DFT results

With LAK, we obtain for the (11-20) surface of hexagonal AuPSr in P6$_3$/mmc, #194 (6.5 Å film) a valence band maximum below the vacuum level of 4.03 eV. Calculations on the (11-20) surface of rhombohedral Cd$_2$Pb$_2$Se$_5$Sn in R-3m, #166 (8.4 Å film) with DFT-HSE06 yield a valence band maximum below the vacuum level of 5.00 eV. Calculations on the (11-20) surface of wurtsalt N$_2$ZnZr in P3m1, #156 (8.2 Å film) with DFT-HSE06 yield a valence band maximum below the vacuum level of 4.85 eV. With DFT-r2SCAN, we obtain for the (010) surface of monoclinic Cs$_2$I$_5$Li$_3$ in C2/m, #12 (7.0 Å film) a valence band maximum below the vacuum level of 5.55 eV. With DFT-HSE06, we obtain for the (010) surface of monoclinic AlO$_3$Sc in P2$_1$/m, #11 (9.7 Å film) a valence band maximum below the vacuum level of 6.37 eV. Calculations on the (100) surface of Sc2Te3 in Fddd (8.1 Å film) with HSEsol yield a valence band maximum below the vacuum level of 5.40 eV. With SOGGA, we obtain for the (010) surface of orthorhombic Cd$_3$SeTe$_4$Zn$_2$ in Imm2, #44 (8.8 Å film) a valence band maximum below the vacuum level of 5.17 eV. With optB88-vdW, we obtain for a (010)-oriented film of CKNS (about 13 Å thick) a valence band maximum below the vacuum level of 6.13 eV.